DFT results

| Formula | Symmetry | Case | Theory | Theoretical energy gap [eV] | lab value |
|---|---|---|---|---|---|
| TiSnO4 | I4_1md | - | HSE | 3.5 | - |
| YTaGe | P4/nmm | (100)-oriented surface, d_slab = 10.0 Å | HSEsol+SOC | 0.0 | - |
| ordered Hf0.5Ti0.5SeTe | Cm | - | r2SCAN+D3(BJ) | 0.0 | - |
| Nb4SnC2S | P-6m2 | - | HSE | 0.0 | - |
| Ag8SbAs2 | C2/m | - | HSEsol+SOC | 0.0 | - |
| K4H3F | I4/mmm | (100)-oriented surface, d_slab = 11.0 Å | HSE | 3.8 | - |
| Rb2NaAs | P63/mmc | - | HSE | 0.6 | - |
| ScCuGe | P-62m | (10-10)-oriented surface, d_slab = 22.3 Å | HISS | 0.0 | - |
| Sc5Sb4Se | I4/m | - | r²SCAN | 0.0 | - |
| HfWS4 | P21 | (001) surface, 11.7 Å film | GGA-PBEsol | 0.0 | - |
| Mg2PtAg3O6 | - | thin (010)-oriented layer, thickness ≈ 14 Å, indexed as {11-20} in the underlying hexagonal cell, Ca substituted for the outermost Mg | HSE | 0.0 | - |
| Y6AsSe5 | C2/m | (010)-oriented surface, d_slab = 18.1 Å | HSE | 0.0 | - |
| MgCuP | F-43m | (110)-oriented surface, d_slab = 6.1 Å | GGA-PBEsol | 0.0 | - |
| La2Rh2Zn | C2/c | (001)-oriented surface, d_slab = 11.5 Å | HSE | 0.0 | - |
| Y3Al | Pm-3m | (111) surface, 10.9 Å film | r2SCAN+SOC | 0.0 | - |
| Ti3RhCo5Ir3 | P2/m | - | HSE12s | 0.0 | - |
| NiAu4Zn3 | P4/mmm | (110)-oriented surface, d_slab = 8.8 Å | HSE | 0.0 | - |
| La2Ru2Ga | C2/c | - | r²SCAN | 0.0 | - |
| MgBeCd2Te4 | Cm | - | HSE | 2.2 | - |
| indium(III) telluride | P1 | two-dimensional crystal, 2 monolayers | LDA | 0.2 | bulk In2Te3 (α, F-43m): band gap = 1.12 eV (thermal gap, Hall effect) |
| ZrRhZnIn | F-43m | (110)-oriented surface, d_slab = 4.6 Å | HSE | 0.0 | - |
| Ga2SnBi2 | I4/mmm | - | HSE | 0.0 | - |
| Hf2Cu2GeSiSb2 | P-4m2 | - | r2SCAN+SOC | 0.0 | - |
| ZrInSb2 | Amm2 | - | AM05 | 0.0 | - |